First-principles data

| Formula | Symmetry | Functional | Effective electron mass in the b direction [m₀] | Electron effective mass in a direction tilted 3 degrees from the a axis [m₀] | Electron effective mass at 3° from c* [m₀] |
|---|---|---|---|---|---|
| U2S3I2 | C2/m | r²SCAN+rVV10 | 2.3 | 5.4 | 14 |